r2SCAN on r2SCAN+rVV10 geometries gives a surface N atom (bonded to 3 Ga, and to C of the adsorbate; level with the adsorbate-free surface's top heavy atom) beside reacted W(CO)6 (split into C6O5W (on Ga and N) and O (on Ga)) on clean GaN(10-10) (coverage 1.01 per nm²) (remark: other products may be lower) a Bader charge of N (ground state) of -1.49 e and a Bader charge of N (with the core hole, counting its charge) of -1.31 e.
r2SCAN on r2SCAN+rVV10 geometries predicts that an N atom (in C4H12GaN2; bonded to 2 C and Ga) of the adsorbed product of the step O-H* + Ga(NMe2)3 → O-Ga(NMe2)2* + HNMe2 on (0001) face of wurtzite-structure ZnO after hydroxylation, carrying 5.6 OH bridges per nm² (coverage 0.92 per nm²) (remark: the slab has an unscreened polarization field; the product may have lower forms) has a Bader charge of N (ground state) of -1.30 e, a Bader charge of N (with the core hole, counting its charge) of -1.20 e and an adsorbate's gain of Bader electrons with the core hole (which overstates the charge transfer) of 0.21.
r2SCAN on r2SCAN+rVV10 geometries gives an N atom (in H3N2; bonded to 2 H and N, and to W of the surface) of the adsorbed product of the step N2H4 → NHNH2* + H* (N2H4 dissociates at a bond to H) on clean (110) surface of tungsten (coverage 0.88 per nm²) (remark: the product may have lower forms) a Bader charge of N (ground state) of -0.89 e, a Bader charge of N (with the core hole, counting its charge) of -1.02 e and an adsorbate's gain of Bader electrons with the core hole (which overstates the charge transfer) of 0.59.
r2SCAN on r2SCAN+rVV10 geometries predicts that an N atom (bonded to 3 C, and to Co of the surface) of intact adsorbed NEt3 on clean (0001) surface of cobalt (coverage 1.19 per nm²) (remark: the hole is probably overscreened in this small cell) has a Bader charge of N (with the core hole, counting its charge) of -1.11 e and an adsorbate's gain of Bader electrons with the core hole (which overstates the charge transfer) of 0.38.
r2SCAN on r2SCAN+rVV10 geometries predicts that a surface N atom (bonded to H and Si, and to O of the adsorbate; 0.1 Å below the adsorbate-free surface's top heavy atom) beside reacted O2 (split into O (on N) and O (on Si)) on F- and NH-terminated amorphous Si<sub>3</sub>N<sub>4</sub> (4.3 and 4.3 per nm², respectively) (coverage 0.86 per nm²) (remark: one small patch, and a learned potential made the glass; the surface is metastable, as it has a lower form; other products may be lower) has a Bader charge of N (ground state) of -0.84 e and a Bader charge of N (with the core hole, counting its charge) of -0.85 e.
r2SCAN on r2SCAN+rVV10 geometries predicts that a surface N atom (bonded to 3 Ti, and to Al of the adsorbate; level with the adsorbate-free surface's top heavy atom) beside the adsorbed product of the step N-H* + AlMe3 → N-AlMe2* + CH4 on fully NH-covered TiN(111), with NH on the N sites that continue the bulk lattice (coverage 1.08 per nm²) (remark: an idealized termination; the product may have lower forms) has a Bader charge of N (ground state) of -1.72 e and a Bader charge of N (with the core hole, counting its charge) of -1.46 e.
r²SCAN gives Be on B's site in h-BN [P63/mmc] (at the measured lattice, charge -1) a Bader charge of N (mean over 3 atoms 1.6 Å from the defect's centre) of -2.25 e, a Bader charge of B (mean over 6 atoms 2.5 Å from the defect's centre) of 2.22 e, a Bader charge of N (mean over 3 atoms 2.9 Å from the defect's centre) of -2.22 e, a Bader charge of N (mean over 2 atoms 3.3 Å from the defect's centre) of -2.22 e and a Bader charge of B (one atom 3.6 Å from the defect's centre) of 2.22 e.
r²SCAN gives Be on Al's site next to a vacancy of N in wurtzite AlN [P63mc] (charge 0) (remark: the vacancy's electrons may be shared out unevenly) a Bader charge of N (mean over 2 atoms 3.3 Å from the defect's centre) of -2.40 e, a Bader charge of Al (mean over 2 atoms 3.5 Å from the defect's centre) of 2.40 e, a Bader charge of Al (mean over 2 atoms 3.7 Å from the defect's centre) of 2.40 e and a Bader charge of N (mean over 2 atoms 3.8 Å from the defect's centre) of -2.40 e.
r2SCAN on r2SCAN+rVV10 geometries gives an N atom (in C4H13N2Si; bonded to 2 C and Si) of the adsorbed product of the step O-H* + SiH(NMe2)3 → O-SiH(NMe2)2* + HNMe2 on hydroxylated anatase TiO2(001), with 4.7 terminal OH per nm² (coverage 0.78 per nm²) (remark: the real surface's full reconstruction is left out; the product may have lower forms) a Bader charge of N (ground state) of -1.59 e, a Bader charge of N (with the core hole, counting its charge) of -1.34 e and an adsorbate's gain of Bader electrons with the core hole (which overstates the charge transfer) of 0.11.
r2SCAN on r2SCAN+rVV10 geometries predicts that an N atom (in a molecule with no bond to the surface; bonded to H, N and C; accepting an H bond from O, donating an H bond to O) of intact adsorbed MeNHNH2 on α-cristobalite SiO2(101) with 4.9 single silanols per nm² (coverage 0.61 per nm²) has a Bader charge of N (ground state) of -0.80 e, a Bader charge of N (with the core hole, counting its charge) of -0.89 e and an adsorbate's gain of Bader electrons with the core hole (which overstates the charge transfer) of 0.14.
r2SCAN on r2SCAN+rVV10 geometries predicts that an N atom (in C4H12NSi; bonded to 2 C and Si; accepting an H bond from O) of the adsorbed product of the step O-H* + SiH2(NEt2)2 → O-SiH2(NEt2)* + HNEt2 on (OH + H)/Si(100)-(2×1) (one pair per dimer, all OH on one side of the row) (coverage 0.85 per nm²) (remark: the surface is metastable, as it has a lower form; the product may have lower forms) has a Bader charge of N (ground state) of -1.52 e, a Bader charge of N (with the core hole, counting its charge) of -1.33 e and an adsorbate's gain of Bader electrons with the core hole (which overstates the charge transfer) of 0.15.
r2SCAN on r2SCAN+rVV10 geometries predicts that an N atom (in C6H16N2Zr; bonded to 2 C and Zr; one of 2 alike) of the adsorbed product of the step O-H* + O-Zr(NEtMe)3* → (O)2Zr(NEtMe)2* + HNEtMe (earlier: Zr(NEtMe)4 binds at O-H and loses NEtMe as HNEtMe) on am-InGaZnO<sub>4</sub> with a surface OH concentration of 6.9 per nm² (coverage 0.86 per nm²) (remark: one small patch, and a learned potential made the glass; the surface is metastable, as it has a lower form; the product may have lower forms) has a Bader charge of N (ground state) of -1.35 e, a Bader charge of N (with the core hole, counting its charge) of -1.22 e, an adsorbate's gain of Bader electrons with the core hole (which overstates the charge transfer) of 0.18 and a range of the initial-state N 1s shifts over the like atoms (highest less lowest) of 0.05 eV.
r2SCAN on r2SCAN+rVV10 geometries gives an N atom (in C6H18N3Zr; bonded to 2 C and Zr; one of 2 alike) of the adsorbed product of the step O-H* + Zr(NMe2)4 → O-Zr(NMe2)3* + HNMe2 on chlorinated α-Al<sub>2</sub>O<sub>3</sub>(0001), with 5.1 terminal Cl and 5.1 bridging OH per nm² (coverage 0.73 per nm²) (remark: the product may have lower forms) a Bader charge of N (ground state) of -1.26 e, a Bader charge of N (with the core hole, counting its charge) of -1.20 e, an adsorbate's gain of Bader electrons with the core hole (which overstates the charge transfer) of 0.16 and a range of the initial-state N 1s shifts over the like atoms (highest less lowest) of 0.09 eV.